| Formula | Symmetry | Functional | Lowest optical phonon at the zone centre (negative if imaginary) [cm⁻¹] | Mean lattice thermal conductivity at 300 K [W/(m K)] | Lattice thermal conductivity across the c axis at 300 K [W/(m K)] | Lattice thermal conductivity along the c axis at 300 K [W/(m K)] | Mean lattice thermal conductivity at 300 K with a single isotope of each element [W/(m K)] |
|---|---|---|---|---|---|---|---|
| Zn₃CdTe₄ | R3m, #160 | PBEsol | 27.77 | 6.244 | 6.790 | 5.152 | 6.407 |